DFT results

(010)-oriented AlGe2AsO8 surface (Immm, orthorhombic) | r2SCAN meta-GGA | surface energy 1.09 J m-2
AlBiLaSr2O4 (P4/nmm, tetragonal), wavelength: 633, thickness: 10 | PBEsol, for the best-conducting or the mean polarisation | lowest plasmon energy ħω_p (highest-conductivity or averaged polarization) 1.86 eV
BePt7OsSi3 (R3m, rhombohedral) | r2SCAN meta-GGA | volume per atom 14.9 Å³ per atom
Y2Zr2O7 (yttrium zirconate) (Fd-3m, cubic) | r²SCAN0 | total magnetic moment per atom 0.00 μ_B/atom
chalcopyrite BeSiAs2 | r²SCAN, of the electrons alone, at long wavelengths | optical birefringence 0.016 | refraction index 3.103
AgRb2AsSe4 (Fddd, orthorhombic) | HSE06 hybrid DFT | theoretical smallest direct gap 1.86 eV | theoretical SOC-corrected band gap 1.68 eV
ReO3-type HfCaF6 | r2SCAN meta-GGA | density 3.60 g cm⁻³ | energy relative to competing phases 28 meV per atom | cohesive energy per atom 5.86 eV per atom
CoMn2N3 (P-3m1), (10-11) surface | r2SCAN meta-GGA | surface energy 1.28 J m-2
BeLuAsTe (P3m1, trigonal) | r2SCAN meta-GGA | theoretical bandgap 0.24 eV
ReMo3K2O12 (R-3m, rhombohedral) | r2SCAN meta-GGA | density 5.44 g cm⁻³ | energy relative to competing phases 41 meV per atom | cohesive energy per atom 5.42 eV per atom | D(E_F) 0.13 per eV per atom
Y2O2(CO3) (Cmcm), temperature: 300 | Boltzmann equation in r²SCAN | average κ_L at room temperature (BTE, r2SCAN) 3.52 W/(m·K) | r2SCAN phonon thermal conductivity κ_ph in the direction of poorest heat conduction at room temperature 3.10 W/(m·K) | ratio of largest to smallest principal lattice thermal conductivity at room temperature from the phonon Boltzmann equation at the r²SCAN level 1.24 | ⟨Γ/ω⟩ (phonon BTE, r2SCAN, 300 K) 5.03 % | off-diagonal fraction κ_OD/κ_L at room temperature (BTE, r2SCAN) 11.83 %
Ti8O5N3F8 (P4/mmm, tetragonal), wavelength: 555, thickness: 200 | DFT (PBEsol) | lowest of the three principal plasma energies 2.82 eV | ratio of the two largest principal plasma energies (smaller/larger) 1 | transparency bandwidth above the lowest plasmon energy 0.00 eV | R at 555 nm 12 % | localised surface plasmon Q factor (−ε_1/ε_2) for 555 nm light 0.00 | L* colour parameter 42